{"compound": "V_Ga near the SiO2/GaN(1-100) interface", "system": "0.6 Å into the GaN from interface 2, at a site bonded to 3 N + 1 O", "method": "HISS", "remark": "one site in one model; a metastable level in HSE06; includes a wider rearrangement of the stack; the carrier is trapped on other atoms nearby; not converged with the cell's size; the same calculation in HSE06 missed its lab check", "defect transition level (+3/+2) above EV of GaN [eV]": 1.40, "defect transition level (+2/+1) above EV of GaN [eV]": 1.03}
{"compound": "an N vacancy near the interface of Si3N4 on the polar faces of GaN", "system": "6.0 Å into the GaN from interface 2, the N face, (000-1), of GaN against Si3N4, at a site bonded to 4 Ga", "method": "HISS", "remark": "one site in one model; a metastable level in HSE06; the same calculation in HSE06 missed its lab check", "defect transition level (+3/+2) above EV of GaN [eV]": 0.86, "defect transition level (+2/+1) above EV of GaN [eV]": 0.82}
{"compound": "oxygen vacancy with an added hydrogen atom near the interface of Al2O3 deposited on GaN(0001)", "system": "1.1 Å into the amorphous Al2O3 from interface 2, the N face, (000-1), of GaN against Al2O3", "method": "hybrid DFT (HSE06)", "remark": "one site in one model; a metastable level; the passivant doesn't stay bonded at the defect; includes a wider rearrangement of the stack; its depth differs with its charge; this method missed its lab check", "defect transition level (+2/+1) above EV of GaN [eV]": 0.54, "defect transition level (0/-1) above EV of GaN [eV]": 3.14}
{"compound": "a Ga vacancy near the interface of Al2SiO5 on GaN(0001)", "system": "6.1 Å into the GaN from interface 1, the Ga face, (0001), of GaN against Al2SiO5, at a site bonded to 4 N", "method": "HISS", "remark": "one site in one model; a metastable level in HSE06; the defect moves or rebonds away from this site; not converged with the cell's size; the same calculation in HSE06 missed its lab check", "defect transition level (+3/0) above EV of GaN [eV]": 1.45}